Calculated properties

The reaction O-H* + HfCp2Me2 → O-Hf(C5H5)2Me* + CH4 (HfCp2Me2 = bis(cyclopentadienyl)dimethylhafnium) on a-SiO2 slab with 4.1 surface OH per nm² (supercell area 1.45 nm², p_gas = 10 Pa) was studied in transition-state theory on rev-vdW-DF2//r²SCAN+rVV10 (remark: this method missed its lab check on sticking probabilities; a lower path may exist; one patch of a glass that a learned potential made; the slab has a lower form), where its activation energy for reaction out of the adsorbed state from the Arrhenius equation at 250 °C equals 0.28 eV, its log10 of the surface reaction rate constant relative to the adsorbed state, k in s⁻¹, T = 250 °C equals 9.7, its lg(k_rev/s⁻¹), T = 250 °C equals -6.6 and its log10 of the reaction probability at 250 °C equals -0.1. Within transition-state theory on r²SCAN+rVV10, the reaction [C4H10O3P]H* + Hf(OtBu)4 → [C4H10O3P]Hf(OtBu)3* + tBuOH (Hf(OtBu)4 = tetrakis(tert-butoxo)hafnium) at a full inhibitor layer of butylphosphonic acid (bound by BuPO3H2 + OH* → PC4H10O3* + H2O; 3.3 per nm²) on a-HfO2 slab with 6.7 surface OH per nm² (supercell area 1.19 nm², p_gas = 10 Pa) (remark: not checked against measurements; crowded by its periodic images; one patch of a glass that a learned potential made; with estimated vibrations) is found to have an activation energy for reaction out of the adsorbed state from the Arrhenius equation at 250 °C of 1.32 eV, a log10 of the frequency factor for reaction of the adsorbed molecule in s⁻¹ at 250 °C of 10.3 and a log10 of the surface reaction rate constant relative to the adsorbed state, k in s⁻¹, T = 250 °C of -2.4. Within transition-state theory on optB88-vdW//r²SCAN+rVV10, the reaction Hf(NMe2)4 → C8H23HfN4* + H* (by C-H scission; Hf(NMe2)4 = tetrakis(dimethylamido)hafnium) at a full inhibitor layer of iodoethane (bound by EtI → C2H5* + I*; 2.7 per nm²), less one molecule per cell, on clean Cu(111) surface (supercell area 1.48 nm², p_gas = 10 Pa) (remark: not checked against measurements; an unconfirmed saddle; with estimated vibrations) is found to have an activation energy for reaction out of the adsorbed state from the Arrhenius equation at 250 °C of 0.76 eV, a log10 of the surface reaction rate constant relative to the adsorbed state, k in s⁻¹, T = 250 °C of 2.6, a lg(k_rev/s⁻¹), T = 250 °C of 11.9 and a log10 of the reaction probability at 250 °C of -5.9. Within transition-state theory on optB88-vdW//r²SCAN+rVV10, the reaction HfCp(NMe2)3 → C11H22HfN3* + H* (by C-H scission; HfCp(NMe2)3 = (cyclopentadienyl)tris(dimethylamido)hafnium) at a full inhibitor layer of methanesulfonic acid (bound by MeSO3H → CH3SO3* + ½ H2; 5.7 per nm²), less one molecule per cell, on clean Ru(0001) surface (supercell area 1.57 nm², p_gas = 10 Pa) (remark: not checked against measurements; the inhibitors move aside, over an unknown barrier; with estimated vibrations) is found to have an activation energy for reaction out of the adsorbed state from the Arrhenius equation at 250 °C of 0.82 eV, a log10 of the surface reaction rate constant relative to the adsorbed state, k in s⁻¹, T = 250 °C of 0.4 and a log10 of the reaction probability at 250 °C of -11.4. The reaction O-H* + MoF6 → O-MoF5* + HF on β-Si3N4(0001) with 6.0 OH/nm² and 6.0 NH/nm² (supercell area 1.50 nm², p_gas = 10 Pa) was studied in transition-state theory on r²SCAN+rVV10 (remark: this method missed its lab check on sticking probabilities; includes a surface proton's move; the slab has a lower form), where its activation energy for reaction out of the adsorbed state from the Arrhenius equation at 250 °C equals 1.01 eV, its log10 of the frequency factor for reaction of the adsorbed molecule in s⁻¹ at 250 °C equals 13.2 and its log10 of the surface reaction rate constant relative to the adsorbed state, k in s⁻¹, T = 250 °C equals 3.4. The reaction O-H* + AlMe3 → O-AlMe2* + CH4 (AlMe3 = trimethylaluminium) at a full inhibitor layer of aniline (bound by aniline + OH* → C6H6N* + H2O; 4.5 per nm²) on a-Al2O3 slab with 7.2 surface OH per nm² (supercell area 1.11 nm², p_gas = 10 Pa) was studied in transition-state theory on rev-vdW-DF2//r²SCAN+rVV10 (remark: not checked against measurements; one patch of a glass that a learned potential made; the slab has a lower form; with estimated vibrations), where its activation energy for reaction out of the adsorbed state from the Arrhenius equation at 250 °C equals 1.15 eV, its log10 of the surface reaction rate constant relative to the adsorbed state, k in s⁻¹, T = 250 °C equals 2.0, its lg(k_rev/s⁻¹), T = 250 °C equals -1.0 and its log10 of the reaction probability at 250 °C equals -15.8. The reaction Ru(tmm)(CO)3 → Ru(tmm)(CO)2* + CO* (Ru(tmm)(CO)3 = tricarbonyl(trimethylenemethane)ruthenium) at a full inhibitor layer of trimethoxy(propyl)silane (bound by Si(nPr)(OMe)3 → SiC5H13O2* + CH3O*; 1.7 per nm²), less one molecule per cell, on clean (100) surface of TiN (supercell area 1.78 nm², p_gas = 10 Pa) was studied in transition-state theory on r²SCAN+rVV10 (remark: not checked against measurements; with estimated vibrations), where its activation energy for reaction out of the adsorbed state from the Arrhenius equation at 250 °C equals 1.07 eV, its log10 of the frequency factor for reaction of the adsorbed molecule in s⁻¹ at 250 °C equals 13.1, its log10 of the surface reaction rate constant relative to the adsorbed state, k in s⁻¹, T = 250 °C equals 2.8, its lg(k_rev/s⁻¹), T = 250 °C equals 8.0 and its log10 of the site-normalised forward rate (s⁻¹) at 250 °C, reverse step neglected equals 2.8. Within transition-state theory on r²SCAN+rVV10, the reaction [C5H4N]* + HfCl4 → Cl* + [C5H4N]HfCl3* at a full inhibitor layer of pyridine (bound by pyridine → C5H4N* + ½ H2; 4.6 per nm²) on clean Mo(110) surface (supercell area 1.54 nm², p_gas = 10 Pa) (remark: not checked against measurements; with estimated vibrations) is found to have an activation energy for reaction out of the adsorbed state from the Arrhenius equation at 250 °C of 0.70 eV, a log10 of the frequency factor for reaction of the adsorbed molecule in s⁻¹ at 250 °C of 13.1, a log10 of the surface reaction rate constant relative to the adsorbed state, k in s⁻¹, T = 250 °C of 6.3, a lg(k_rev/s⁻¹), T = 250 °C of 4.0 and a log10 of the site-normalised forward rate (s⁻¹) at 250 °C, reverse step neglected of -3.1. The reaction [C4H9O3P]H* + MoCl5 → [C4H9O3P]MoCl4* + HCl at a full inhibitor layer of butylphosphonic acid (bound by BuPO3H2 + OH* → PC4H10O3* + H2O; 3.4 per nm²) on a-TiO2 slab with 4.1 surface OH per nm² (supercell area 1.46 nm², p_gas = 10 Pa) was studied in transition-state theory on HSE06-D3(BJ)//r²SCAN+rVV10 (remark: not checked against measurements; from a constrained structure, not a true saddle; one patch of a glass that a learned potential made; the products lie above the transition state; with estimated vibrations), where its activation energy for reaction out of the adsorbed state from the Arrhenius equation at 400 °C equals 0.55 eV, its log10 of the surface reaction rate constant relative to the adsorbed state, k in s⁻¹, T = 400 °C equals 7.1 and its log10 of the reaction probability at 400 °C equals -4.1. The reaction Hf(NMe2)4 → C8H23HfN4* + H* (by C-H scission; Hf(NMe2)4 = tetrakis(dimethylamido)hafnium) at a full inhibitor layer of 1,3-dimethylimidazol-2-ylidene (bound by IMe → C5H7N2* + ½ H2; 3.4 per nm²) on clean W(110) surface (supercell area 1.48 nm², p_gas = 10 Pa) was studied in transition-state theory on optB88-vdW//r²SCAN+rVV10 (remark: not checked against measurements; with estimated vibrations), where its activation energy for reaction out of the adsorbed state from the Arrhenius equation at 250 °C equals 1.46 eV, its log10 of the surface reaction rate constant relative to the adsorbed state, k in s⁻¹, T = 250 °C equals -5.6, its lg(k_rev/s⁻¹), T = 250 °C equals 6.3 and its log10 of the reaction probability at 250 °C equals -17.3. Within transition-state theory on HSE06-D3(BJ)//r²SCAN+rVV10, the reaction GeH4 → GeH3* + H* (opening one of the surface's Si-Si bonds) on Si(100)-(2×1), with one H on each dimer atom (1.18 nm² cell, gas at 10 Pa) (remark: r2SCAN+rVV10 missed its lab check on sticking probabilities) is found to have an activation energy for reaction out of the adsorbed state from the Arrhenius equation at 250 °C of 2.24 eV, a log10 of the surface reaction rate constant relative to the adsorbed state, k in s⁻¹, T = 250 °C of -9.0, a lg(k_rev/s⁻¹), T = 250 °C of -10.0 and a log10 of the reaction probability at 250 °C of -21.4.